RhPS in P2$_1$3 by mBJ -> 50th-percentile optical transition energy 3.974 eV
Al$_3$Ga$_3$PAs$_5$ in R3 by DFT-HSE06 -> 50th-percentile optical transition energy 5.161 eV
ordered HfTi$_2$Si$_{0.5}$Ge$_{0.5}$O$_8$ in Immm by DFT-HSE06 -> 50th-percentile optical transition energy 8.510 eV
ullmannite-type IrBiSe by HSEsol -> 50th-percentile optical transition energy 3.284 eV